Task: estimate the r2SCAN + Boltzmann transport with electron-phonon scattering result for D022 VNi3 [I4/mmm] (remark: this method missed its lab check).
Answer: phonon-limited electrical resistivity along a at 295 K 13.7 uOhm cm, ρ_ph along the c axis at 295 K 12.7 uOhm cm, phonon-limited ρ (295 K, from direction-averaged σ) 13.4 uOhm cm and electron mean free path λ at 295 K, from the ρλ product and the phonon-limited resistivity 9.00 nm

Q: What does r2SCAN + Boltzmann transport with electron-phonon scattering give for beta-MgPd3 [Pm-3m] (remark: this method missed its lab check)?
A: The phonon-limited electrical resistivity at 295 K is 8.31 uOhm cm and the electron mean free path λ at 295 K, from the ρλ product and the phonon-limited resistivity is 9.89 nm.

Q: What does r2SCAN + Boltzmann transport give for PdSc [#221] (remark: this method missed its lab check)?
A: The phonon-limited electrical resistivity at 295 K is 10.2 uOhm cm, the phonon-limited electrical resistivity at 373 K is 13.1 uOhm cm and the phonon-limited electrical resistivity at 673 K is 23.6 uOhm cm.

Task: estimate the RPBE + Boltzmann transport result for Ti3SiC2 MAX phase (remark: the same calculation in r2SCAN missed its lab check).
Answer: phonon-limited electrical resistivity along a at 295 K 17.3 uOhm cm, ρ_ph along the c axis at 295 K 23.1 uOhm cm and direction-averaged phonon-limited resistivity at 295 K 18.9 uOhm cm

Task: estimate the r2SCAN + Boltzmann transport with electron-phonon scattering result for orthorhombic Ni2Si (axes b < a < c) (remark: this method missed its lab check).
Answer: phonon-limited electrical resistivity along a at 295 K 17.4 uOhm cm, ρ_b(295 K), phonon-limited 16.7 uOhm cm, ρ_ph along the c axis at 295 K 20.0 uOhm cm, phonon-limited ρ (295 K, from direction-averaged σ) 17.9 uOhm cm and electron mean free path λ at 295 K, from the ρλ product and the phonon-limited resistivity 6.39 nm

Task: estimate the PBEsol + Boltzmann transport with electron-phonon scattering result for MoSi2-type CuHf2 [#139] (remark: the same calculation in r2SCAN missed its lab check).
Answer: phonon-limited electrical resistivity along a at 295 K 22.4 uOhm cm, ρ_ph along the c axis at 295 K 30.0 uOhm cm, phonon-limited ρ (295 K, from direction-averaged σ) 24.5 uOhm cm and electron mean free path λ at 295 K, from the ρλ product and the phonon-limited resistivity 6.96 nm

Q: What does PBEsol + Boltzmann transport give for NiSi [#59] (with the a axis shorter than b) (remark: the same calculation in r2SCAN missed its lab check)?
A: The phonon-limited electrical resistivity along a at 295 K is 11.3 uOhm cm, the ρ_b(295 K), phonon-limited is 10.9 uOhm cm, the ρ_ph along the c axis at 295 K is 6.83 uOhm cm and the direction-averaged phonon-limited resistivity at 295 K is 9.18 uOhm cm.

Q: What does r2SCAN with spin–orbit coupling + Boltzmann transport give for Ag2SrGe2 [#139] (remark: the same calculation in r2SCAN missed its lab check)?
A: The phonon-limited electrical resistivity along a at 295 K is 15.8 uOhm cm, the ρ_ph along the c axis at 295 K is 9.21 uOhm cm and the direction-averaged phonon-limited resistivity at 295 K is 12.8 uOhm cm.

Q: What does PBEsol + Boltzmann transport give for delta-SnAu (remark: the same calculation in r2SCAN missed its lab check)?
A: The phonon-limited electrical resistivity along a at 295 K is 9.64 uOhm cm, the ρ_ph along the c axis at 295 K is 13.5 uOhm cm and the direction-averaged phonon-limited resistivity at 295 K is 10.7 uOhm cm.

Q: What does r2SCAN + Boltzmann transport with electron-phonon scattering give for L12 Ag3Mg [#221] (remark: this method missed its lab check)?
A: The phonon-limited electrical resistivity at 295 K is 3.00 uOhm cm and the electron mean free path λ at 295 K, from the ρλ product and the phonon-limited resistivity is 28.6 nm.

Q: What does r2SCAN + Boltzmann transport with electron-phonon scattering give for AlTi2N MAX phase (remark: this method missed its lab check)?
A: The phonon-limited electrical resistivity along a at 295 K is 15.8 uOhm cm, the ρ_ph along the c axis at 295 K is 23.8 uOhm cm, the phonon-limited ρ (295 K, from direction-averaged σ) is 17.8 uOhm cm and the electron mean free path λ at 295 K, from the ρλ product and the phonon-limited resistivity is 7.72 nm.

Q: What does r2SCAN + Boltzmann transport give for AuCu3-type Sn3Y [#221] (remark: this method missed its lab check; the phonons aren't converged; the mean free path is too short for Boltzmann transport to be reliable)?
A: The phonon-limited electrical resistivity at 295 K is 28.0 uOhm cm, the phonon-limited electrical resistivity at 373 K is 35.2 uOhm cm and the phonon-limited electrical resistivity at 673 K is 61.8 uOhm cm.

Task: estimate the RPBE + Boltzmann transport result for W5Si3 [I4/mcm] (remark: the same calculation in r2SCAN missed its lab check; the mean free path is too short for Boltzmann transport to be reliable).
Answer: phonon-limited electrical resistivity along a at 295 K 52.7 uOhm cm, ρ_ph along the c axis at 295 K 63.7 uOhm cm and direction-averaged phonon-limited resistivity at 295 K 55.9 uOhm cm

Task: estimate the PBEsol + Boltzmann transport with electron-phonon scattering result for Ag2Lu [#139] (remark: the same calculation in r2SCAN missed its lab check).
Answer: phonon-limited electrical resistivity along a at 295 K 7.23 uOhm cm, ρ_ph along the c axis at 295 K 7.47 uOhm cm, phonon-limited ρ (295 K, from direction-averaged σ) 7.30 uOhm cm and electron mean free path λ at 295 K, from the ρλ product and the phonon-limited resistivity 21.5 nm

Task: estimate the PBEsol + Boltzmann transport with electron-phonon scattering result for A7 P (remark: without dispersion, so weakly bound layers or chains may lie too far apart).
Answer: phonon-limited electrical resistivity along a at 295 K 24.0 uOhm cm, ρ_ph along the c axis at 295 K 32.7 uOhm cm, phonon-limited ρ (295 K, from direction-averaged σ) 26.3 uOhm cm and electron mean free path λ at 295 K, from the ρλ product and the phonon-limited resistivity 7.96 nm

Task: estimate the RPBE + Boltzmann transport with electron-phonon scattering result for cubic BiAuCa (remark: the same calculation in r2SCAN missed its lab check; without dispersion, so weakly bound layers or chains may lie too far apart).
Answer: phonon-limited electrical resistivity at 295 K 29.1 uOhm cm and electron mean free path λ at 295 K, from the ρλ product and the phonon-limited resistivity 22.1 nm

Q: What does r2SCAN + Boltzmann transport with electron-phonon scattering give for Sn4AuNi2 [#166] (remark: this method missed its lab check)?
A: The phonon-limited electrical resistivity along a at 295 K is 7.83 uOhm cm, the ρ_ph along the c axis at 295 K is 19.2 uOhm cm, the phonon-limited ρ (295 K, from direction-averaged σ) is 9.76 uOhm cm and the electron mean free path λ at 295 K, from the ρλ product and the phonon-limited resistivity is 13.1 nm.

Q: What does PBEsol + Boltzmann transport give for beta-MoB [#63] (remark: the same calculation in r2SCAN missed its lab check)?
A: The phonon-limited electrical resistivity along a at 295 K is 15.1 uOhm cm, the ρ_b(295 K), phonon-limited is 11.9 uOhm cm, the ρ_ph along the c axis at 295 K is 10.4 uOhm cm and the direction-averaged phonon-limited resistivity at 295 K is 12.2 uOhm cm.

Task: estimate the RPBE + Boltzmann transport with electron-phonon scattering result for CdZr [#129] (remark: the same calculation in r2SCAN missed its lab check).
Answer: phonon-limited electrical resistivity along a at 295 K 26.4 uOhm cm, ρ_ph along the c axis at 295 K 34.0 uOhm cm, phonon-limited ρ (295 K, from direction-averaged σ) 28.5 uOhm cm and electron mean free path λ at 295 K, from the ρλ product and the phonon-limited resistivity 4.67 nm

Task: estimate the RPBE + Boltzmann transport result for NiSc [#221] (remark: the same calculation in r2SCAN missed its lab check).
Answer: phonon-limited electrical resistivity at 295 K 8.42 uOhm cm, phonon-limited electrical resistivity at 373 K 10.8 uOhm cm and phonon-limited electrical resistivity at 673 K 19.7 uOhm cm

Q: What does r2SCAN + Boltzmann transport with electron-phonon scattering give for Ga2Y [#191] (remark: this method missed its lab check; the lattice has imaginary phonons at 295 K in one or more functionals; the phonons aren't converged)?
A: The phonon-limited electrical resistivity along a at 295 K is 22.8 uOhm cm, the ρ_ph along the c axis at 295 K is 48.6 uOhm cm, the phonon-limited ρ (295 K, from direction-averaged σ) is 27.7 uOhm cm and the electron mean free path λ at 295 K, from the ρλ product and the phonon-limited resistivity is 5.51 nm.

Task: estimate the r2SCAN + Boltzmann transport with electron-phonon scattering result for L10 ZnPt [#123] (remark: this method missed its lab check).
Answer: phonon-limited electrical resistivity along a at 295 K 3.60 uOhm cm, ρ_ph along the c axis at 295 K 2.43 uOhm cm, phonon-limited ρ (295 K, from direction-averaged σ) 3.10 uOhm cm and electron mean free path λ at 295 K, from the ρλ product and the phonon-limited resistivity 34.8 nm

Task: estimate the r2SCAN + Boltzmann transport result for Co2ZrSi2 [#139] (remark: this method missed its lab check).
Answer: phonon-limited electrical resistivity along a at 295 K 17.4 uOhm cm, ρ_ph along the c axis at 295 K 7.42 uOhm cm and direction-averaged phonon-limited resistivity at 295 K 12.0 uOhm cm

Task: estimate the r2SCAN + Boltzmann transport result for V3B2 [#127] (remark: this method missed its lab check).
Answer: phonon-limited electrical resistivity along a at 295 K 11.9 uOhm cm, ρ_ph along the c axis at 295 K 6.80 uOhm cm and direction-averaged phonon-limited resistivity at 295 K 9.54 uOhm cm

Q: What does r2SCAN + Boltzmann transport with electron-phonon scattering give for orthorhombic WB (axes c < a < b) (remark: this method missed its lab check)?
A: The phonon-limited electrical resistivity along a at 295 K is 16.3 uOhm cm, the ρ_b(295 K), phonon-limited is 12.2 uOhm cm, the ρ_ph along the c axis at 295 K is 11.2 uOhm cm, the phonon-limited ρ (295 K, from direction-averaged σ) is 12.9 uOhm cm and the electron mean free path λ at 295 K, from the ρλ product and the phonon-limited resistivity is 5.61 nm.

Q: What does r2SCAN with spin–orbit coupling + Boltzmann transport give for Pd3Ca2Ge [#166] (remark: the same calculation in r2SCAN missed its lab check)?
A: The phonon-limited electrical resistivity along a at 295 K is 18.0 uOhm cm, the ρ_ph along the c axis at 295 K is 8.94 uOhm cm and the direction-averaged phonon-limited resistivity at 295 K is 13.5 uOhm cm.

Task: estimate the r2SCAN + Boltzmann transport result for rock-salt SnP [#225] (remark: this method missed its lab check).
Answer: phonon-limited electrical resistivity at 295 K 9.09 uOhm cm, phonon-limited electrical resistivity at 373 K 11.8 uOhm cm and phonon-limited electrical resistivity at 673 K 21.8 uOhm cm

Q: What does RPBE + Boltzmann transport give for FeB-type HfSi (remark: the same calculation in r2SCAN missed its lab check)?
A: The phonon-limited electrical resistivity along a at 295 K is 20.9 uOhm cm, the ρ_b(295 K), phonon-limited is 19.3 uOhm cm, the ρ_ph along the c axis at 295 K is 20.8 uOhm cm and the direction-averaged phonon-limited resistivity at 295 K is 20.3 uOhm cm.

Task: estimate the RPBE + Boltzmann transport result for NiSi2 [Fm-3m] (remark: the same calculation in r2SCAN missed its lab check).
Answer: phonon-limited electrical resistivity at 295 K 11.5 uOhm cm, phonon-limited electrical resistivity at 373 K 15.0 uOhm cm and phonon-limited electrical resistivity at 673 K 28.0 uOhm cm

Task: estimate the r2SCAN + Boltzmann transport with electron-phonon scattering result for Ag3Pt [#221] (remark: this method missed its lab check).
Answer: phonon-limited electrical resistivity at 295 K 2.58 uOhm cm and electron mean free path λ at 295 K, from the ρλ product and the phonon-limited resistivity 40.7 nm

Task: estimate the r2SCAN with spin–orbit coupling + Boltzmann transport result for rock-salt TaC (remark: the same calculation in r2SCAN missed its lab check; the phonons aren't converged; the mean free path is too short for Boltzmann transport to be reliable).
Answer: phonon-limited electrical resistivity at 295 K 22.2 uOhm cm, phonon-limited electrical resistivity at 373 K 28.6 uOhm cm and phonon-limited electrical resistivity at 673 K 51.1 uOhm cm

Q: What does r2SCAN + Boltzmann transport with electron-phonon scattering give for Rh?
A: The phonon-limited electrical resistivity at 295 K is 4.50 uOhm cm and the electron mean free path λ at 295 K, from the ρλ product and the phonon-limited resistivity is 7.17 nm.